In the lab, SrAg2GeS4 (tetragonal) shows a band gap of 1.73 eV. Calculations on SrAg2GeS4 [I222] with DD-RSH-CAM with spin-orbit coupling yield a computed E$_{g}$ of 1.9 eV.

Calculations on SnPb$_{7}$Te$_{8}$ [#225] with r²SCAN+rVV10 yield a mean atomic volume of 34 Å^3/atom.

With r2SCAN meta-GGA, we obtain for AlIr$_{3}$Y$_{3}$ [#63] a computed E$_{g}$ of 0.0 eV.

Calculations on MgCa$_{2}$BaSi$_{2}$O$_{8}$ [#147] with Boltzmann equation in r²SCAN yield a ratio of coherence conductivity κ$_{c}$ to total lattice thermal conductivity κ$_{L}$ at 300 K (BTE with the r2SCAN functional) of 12.55 %, a lattice thermal conductivity anisotropy ratio κ$_{max}$/κ$_{min}$ at 300 K (BTE, r2SCAN) of 1.23, a r2SCAN phonon thermal conductivity κ$_{ph}$ in the direction of poorest heat conduction at 300 K of 3.16 W/m-K, a r2SCAN BTE mode-averaged phonon linewidth normalized by frequency at 300 K of 2.15 % and an average κ$_{L}$ at 300 K (BTE, r2SCAN) of 3.40 W/m-K.